1. L10 CdPt: r2SCAN (remark: not checked against measurements) ρλ along the a axis at constant λ 12.6 ×10⁻¹⁶ Ω m², (ρ₀λ)_c, constant mean free path 9.33 ×10⁻¹⁶ Ω m², orientation-averaged ρ₀λ figure of merit in the constant-mean-free-path approximation 11.3 ×10⁻¹⁶ Ω m²
2. shandite-type Pd3S2Tl2, structure optimized with r2SCAN: HSE06 ρλ along the a axis at constant λ 24.1 ×10⁻¹⁶ Ω m², (ρ₀λ)_c, constant mean free path 32.3 ×10⁻¹⁶ Ω m², ρλ product (constant mean free path, from the direction-averaged conductivity) 26.3 ×10⁻¹⁶ Ω m²